Calculated properties

formula	space group	theory	remark	energy of mixing ΔE_mix (reference states: AgInO2 and AgInS2, both in space group R-3m) [meV per atom]
AgInSO	P2/m	DFT (PBEsol)	doubtful: the cell and its end members may not have kept one structure	103.5
monoclinic Ag2In2SO3	Pm	DFT (PBEsol)	doubtful: the cell and its end members may not have kept one structure	77.22